Simulation summary

formula, symmetry, case, theory, remark, result
quartz (O2Si), P3221, "H-Al pair (H_{i}–Al_{Si}), total magnetic moment 0 μB for q = 0 and 1 μB for q = -1", DD-r²SCAN, one charge is never the lowest (negative U), configuration coordinate displacement ΔQ for the 0/-1 transition 3.83 amu^½ Å; largest shift in atomic position between the relaxed 0 and -1 charge states 1.49 Å
diamond (C), -, "substitutional W atom (W_{C}), total magnetic moment 1 μB for q = -1 and 0 μB for q = -2, metastable configuration at q = -1", DFT-HSE06, -, configuration coordinate displacement ΔQ for the -1/-2 transition 1.60 amu^½ Å; largest shift in atomic position between the relaxed -1 and -2 charge states 0.11 Å
Si, -, "B-Al pair (B_{Si}–Al_{Si}), total magnetic moment 0 μB for q = 0 and 1 μB for q = -1", DD-r²SCAN, -, configuration coordinate displacement ΔQ for the 0/-1 transition 0.51 amu^½ Å; largest shift in atomic position between the relaxed 0 and -1 charge states 0.07 Å
4H-CSi, -, "Ti-Mg pair (Ti_{Si}–Mg_{Si}), on two quasi-cubic Si lattice sites, total spin moment 1 μB in the -1 charge state and 0 μB in the -2 charge state", HISS, -, configuration coordinate displacement ΔQ for the -1/-2 transition 0.85 amu^½ Å; largest shift in atomic position between the relaxed -1 and -2 charge states 0.08 Å